DFT results

YOBr (space group Pmmn) | r²SCAN | E_f -3.17 eV atom⁻¹
RbTiO3 (space group C2/m) | r²SCAN | E_f -2.55 eV atom⁻¹